DFT results

r²SCAN gives Ra2PdAmO6 (space group Fm-3m) a states at Fermi level with spin-orbit coupling of 0.27 per eV per atom. r²SCAN gives BaSrZn4 (space group Imm2) a permittivity at 633 nm (ε1) of -3.2 and a permittivity at 633 nm (ε2) of 21. r²SCAN gives Sc5Mn (space group C2/m) a largest spin moment within a sphere of 3.97 μB. r2SCAN+U predicts that CuFeV2O7 (space group C2) has a Neel temperature of 18 K, a mean field temperature of 31 K, a Curie Weiss temperature of -35 K, a magnon bandwidth of 3.8 meV, a fastest magnon speed of 2.1 km/s and a slowest magnon speed of 0.83 km/s. r2SCAN+rVV10 gives Ca2Os2I (space group P63/mmc) a mean Bader basin volume (Ca) of 14.6 Å³, a mean Bader basin volume (Os) of 28.2 Å³ and a mean Bader basin volume (I) of 46.1 Å³. r2SCAN+rVV10 gives NbHTeS (space group R3m) a quadrupole coupling size (S) of 3.62 MHz and a highest NQR line (S) of 1.81 MHz. r2SCAN+rVV10 predicts that TlCdBr2F (space group P21/m) has a calculated least direct gap with spin-orbit coupling of 3.58 eV. r2SCAN+rVV10 gives TlTh2Se6 (space group Immm) a formation energy of -1.5 eV/atom. r²SCAN predicts that La8RuCu2 (space group C2/m) has a nearest neighbours (La–Ru) of 2.72 Å, a nearest neighbours (La–Cu) of 2.96 Å and a nearest neighbours (La–La) of 3.32 Å. r²SCAN gives aluminium niobate (space group Pbcn) an elastic constant (C11) of 388 GPa, an elastic constant (C12) of 176 GPa, an elastic constant (C13) of 181 GPa, an elastic constant (C22) of 413 GPa, an elastic constant (C23) of 164 GPa and an elastic constant (C33) of 400 GPa. r²SCAN gives BaZn2SnGe (space group I4mm) a mean Bader charge (Ba) of 1.25 e, a mean Bader charge (Zn) of 0.04 e, a mean Bader charge (Sn) of -0.56 e and a mean Bader charge (Ge) of -0.77 e. r²SCAN gives Sr2PtScO6 (space group C2/m) a net magnetic moment of 0.1 μB/atom. r2SCAN+rVV10 gives Sr2NiRh (space group R3m) a states at the Fermi level of 1.13 per eV per atom. r²SCAN predicts that erbium oxysulfide (space group P-3m1) has a bulk modulus of 137 GPa. r2SCAN+U+rVV10 predicts that CuMn3Cl8 (space group C2/m) has a calculated least direct gap of 0.42 eV. r²SCAN predicts that Ti4ZnAlC2 (space group P-6m2) has an interband ε2 (0.5 eV) of 33, an interband ε2 (0.75 eV) of 25, an interband ε2 (1 eV) of 31, an interband ε2 (1.25 eV) of 24, an interband ε2 (1.5 eV) of 20 and an interband ε2 (2 eV) of 13.